Rb₂MnTe₂ (Ibam), at 8 GPa
functional: WC
total magnetic moment per atom: 1.00 μB/atom